Computed values

* ligand exchange [V(H$_{2}$O)$_{6}$]³⁺ + Cl⁻ → [VCl(H$_{2}$O)$_{5}$]²⁺ + H$_{2}$O in water: LC-ωPBE-D3(BJ)/SMD//B3LYP-D4 with no outer waters (remark: the same calculation in ωB97M-V/SMD missed its lab check; the method's mean absolute error on like measurements is 8.8 log units) log10 of the binding constant at 25 °C 11.7
* clean Mo(110), reaction MoO2(acac)2 → C10H13MoO6* + H* (by C-H scission; MoO2(acac)2 = bis(acetylacetonato)dioxomolybdenum) at a full inhibitor layer of aniline (bound by aniline → C6H6N* + ½ H2; 2.6 per nm²), less one molecule per cell,, surface cell area 1.54 nm²: optB88-vdW//r2SCAN+rVV10 (remark: not checked against measurements) transition-state energy (relative to the separated reactants) -3.87 eV, activation barrier (from the adsorbed state) 1.23 eV, shift of the transition-state energy by the inhibitor (inhibited less uninhibited surface, each at its best site) 1.86 eV, reaction energy (from the separated reactants to the adsorbed products) -4.74 eV
* α-quartz SiO2(0001) with 9.7 geminal silanols per nm², etch step (*O)SiF3 + H2(g) → *OH + SiHF3(g) (H2 breaking the last Si-O back bond; once the site has reacted with 1 HF), 1.44 nm² cell: RPBE//r2SCAN+rVV10 (remark: not checked against measurements) adsorption energy before reaction (negative if bound) 0.02 eV, reaction energy (from the separated reactants to the separated products) 0.02 eV, reaction energy (from the separated reactants to the adsorbed products, before desorption) 0.33 eV, desorption energy of the gaseous product -0.31 eV
* bare monoclinic HfO2(-111), ordered monolayer of the thiol C6H5F9S (R-SH → RS* + H*, R = 1H,1H,2H,2H-perfluorohexyl, H* on a surface anion), 3.44 molecules per nm², 3 per cell: optB88-vdW on rev-vdW-DF2 geometries (remark: not checked against measurements; protons moved, so the layer isn't quite the equation's product) reaction energy per molecule (from the uncoated surface and the gas, negative if favourable) -2.05 eV
* clean Rh(111), Si atom (in C4H12N2Si; bonded to 2 N, and to 3 Rh of the surface) of reacted SiH2(NMe2)2 (split into C4H12N2Si (on Rh) and 2 × H (on Rh)), adsorbed at a surface density of 1.01 × 10¹⁴ per cm²: PBEsol ΔSCF on r2SCAN+rVV10 geometries (remark: its lab check passed, but had no case like this; other products may be lower) core-level Si 2p3/2 binding energy (from the Fermi level, calibrated to one measured line) 100.01 eV
* H-passivated Ge(100)-2×1 with each dimer atom bonded to one H, SnCl4 adsorbed, surface cell area 1.28 nm²: transition-state theory on rev-vdW-DF2//r2SCAN+rVV10 (remark: not checked against measurements) log10 of the rate constant of molecular desorption in s⁻¹ (150 °C) 12.9
* interstitial O$_{2}$ in amorphous InGaZnO_x (In:Ga:Zn = 2:1:3), site: beside a void, species at charge 0: triplet O$_{2}$, metal bonds: Zn at 2.15 Å for one O, none for the other O: HISS (remark: a learned potential made the glass; not checked against measurements, and a related check on crystals missed; one site in one model) transition level below conduction band (0/-2) 0.76 eV, transition level below conduction band (0/-1) 1.23 eV, transition level below conduction band (-1/-2) 0.30 eV
* solid Gd(C8H17N2)3 (C8H17N2 has SMILES CC[N-]C(C)=NC(C)(C)C), crystal of discrete molecules packed in P21/c, 4 f.u. in the primitive cell: r2SCAN-D4//rev-vdW-DF2 (remark: the same calculation in rev-vdW-DF2 missed its lab check on differences between like compounds) static sublimation energy (no vibrations) 136.6 kJ/mol, sublimation enthalpy at 298 K (estimated as the static energy minus 2RT) 131.7 kJ/mol, D4 dispersion part of the static sublimation energy 98.5 kJ/mol
* gas-phase reaction Se(OiPr)2 + NH3 → Se(NH2)(OiPr) + iPrOH: transition-state theory on CCSD(T)//ωB97M-V (remark: not checked against measurements; the barrier from the reactants' complex may be much higher) log10 of the rate per molecule in s⁻¹ under 100 Pa of the co-reactant (200 °C) -13.8, log10 of the rate per molecule in s⁻¹ under 100 Pa of the co-reactant (300 °C) -11.0, log10 of the rate per molecule in s⁻¹ under 100 Pa of the co-reactant (400 °C) -9.0
* 4H-SiC with SiO$_{2}$ films on its polar faces (model 4), C atom (bonded to 4 Si at 1.88 to 1.90 Å; 6.4 Å into the 4H-SiC from the interface at the Si face (0001) of 4H-SiC) in a stack: r2SCAN ΔSCF on HSE06 geometries (remark: atoms' shifts narrowly missed their lab check; one small model of the interface) core-level C 1s binding-energy shift (relative to the mean line inside the 4H-SiC) 0.00 eV
* isolated neutral Mn–Re atom pair, classical trajectories on the repulsive branch of the lowest potential curve found, at the stated c.m. energy: scalar-relativistic PBE0 (remark: not checked against measurements) momentum-transfer cross section (at 100 eV) 3.86 Å², momentum-transfer cross section (at 300 eV) 2.58 Å², momentum-transfer cross section (at 1000 eV) 1.53 Å², momentum-transfer cross section (at 3000 eV) 0.848 Å²
* gas-phase reaction e + BH$_{3}$(OH$_{2}$) → H$_{2}$O⁺ + BH$_{3}$ + 2e: CCSD(T)//ωB97X-D3(BJ) (remark: not checked against measurements) thermochemical threshold energy at 0 K 12.98 eV
* a bilayer of α-In2Se3 (fourfold side down) on α-In2Se3 (fourfold side up) in AcBbA BcCaB stacking, sites lettered from the bottom, anions in capitals, doped by two symmetric gates, carriers at 300 K, atoms held fixed: rev-vdW-DF2 (remark: not checked against measurements) share of the carriers on layer 1 from the bottom with 3×10¹³ holes per cm² 0.49, share of the carriers on layer 2 from the bottom with 3×10¹³ holes per cm² 0.51, share of the carriers on layer 1 from the bottom with 1×10¹³ holes per cm² 0.47, share of the carriers on layer 2 from the bottom with 1×10¹³ holes per cm² 0.53, share of the carriers on layer 1 from the bottom with 0.3×10¹³ holes per cm² 0.44, share of the carriers on layer 2 from the bottom with 0.3×10¹³ holes per cm² 0.56
* aqueous cleavage of the Si-N bond of Si(NH2)2-NH in the ring Si(NH2)2NH(SiH2NH) (a cluster model of silicon nitride) by F⁻, 3 additional explicit water molecules, 1 M etchant, associative mechanism: ωB97M-V/SMD//B3LYP-D4 (remark: this method missed its lab check; in ωB97M-V/SMD it lies below a neighboring minimum, so is no barrier from that side) Gibbs energy of the third transition state relative to the separated reactants (Si-N breaks and H transfer, 25 °C) 19.5 kJ/mol
* boron arsenide in F-43m, No. 216, substitutional Cd solute on the B site at a coherent (111) twin boundary, rotation twin, charge state -1, relative to the same bulk site on the lower-energy side of the polar boundary: HSE06 on r2SCAN geometries (VASP) (remark: not checked against measurements; uncertain by about 0.005 eV from the potential step across the fault) site energy (1.1 Å from the fault's middle towards the anion face, in hexagonal stacking) -0.149 eV, site energy (1.7 Å from the fault's middle towards the cation face, in cubic stacking) -0.134 eV
* oxygen interstitial in a-InGaZnO$_{4}$, mean over 3 sites with 2 In + 1 Ga + 1 Zn around the defect's anion, Fermi level at the conduction band minimum, against ½O2: HSE06 (remark: a learned potential made the glass; not checked against measurements, and a related check on crystals missed) formation energy (charge -2) -1.12 eV